With GGA-PBE, we obtain for nitrogen at the oxygen position (N_O) (site 2 of 5) in B-type Sc2O3 (substituted fraction x = 1/18) a net spin magnetization integrated over the cell of 1 μ_B and a largest local magnetic moment (spin contribution) of 0.561 μ_B.
Calculations on Sb substituting for Se (site 1 of 4) in Mo4Se4TeS3 (space group Cm) (1 in 8) with r2SCAN+rVV10 (remark: doubtful: the moment doesn't fit the electron count, so bands are partly filled on this k-mesh) yield a net spin magnetization integrated over the cell of 0.820 μ_B and a largest local magnetic moment (spin contribution) of 0.093 μ_B.
With GGA-PBE, we obtain for the neutral nitrogen vacancy (V_N) (site 1 of 6) in Al2GaInY2N6 (space group P1, No. 1) (36-atom host supercell) a net spin magnetization integrated over the cell of 1 μ_B and a largest local magnetic moment (spin contribution) of 0.053 μ_B.
Calculations on nitrogen at the oxygen position (N_O) (next to 3 Ca and 3 Sr) in CaSr2O3 (space group P-3m1, No. 164) (biaxially strained by -2.4% in the (0001) plane ({111} in cubic notation), 16.7% replaced by nitrogen) with revPBE yield a net spin magnetization integrated over the cell of 1 μ_B and a largest local magnetic moment (spin contribution) of 0.332 μ_B.
Calculations on a neutral C vacancy (site 4 of 4) in C4Si (space group R-3m) (70-atom cell) with GGA-PBEsol (remark: doubtful: the moment doesn't fit the electron count, so bands are partly filled on this k-mesh) yield a net spin magnetization integrated over the cell of 2.444 μ_B and a largest local magnetic moment (spin contribution) of 0.248 μ_B.
Calculations on the neutral germanium vacancy (V_Ge) (site 2 of 2) in Ge3N4 (space group P31c, No. 159) (28-atom host supercell) with LDA yield a net spin magnetization integrated over the cell of 3.991 μ_B and a largest local magnetic moment (spin contribution) of 0.799 μ_B.
With GGA-PBE, we obtain for vanadium at the titanium position in SnTiBa2O6 (space group Pmm2, No. 25) (substituted fraction x = 1/4) a net spin magnetization integrated over the cell of 1 μ_B and a largest local magnetic moment (spin contribution) of 0.666 μ_B.
With revPBE+D3, we obtain for sulfur at the nitrogen position (S_N) (site 4 of 4) in Si2GeN4 (space group P2_1/m, No. 11) (substituted fraction x = 1/16) a net spin magnetization integrated over the cell of 0.995 μ_B and a largest local magnetic moment (spin contribution) of 0.117 μ_B.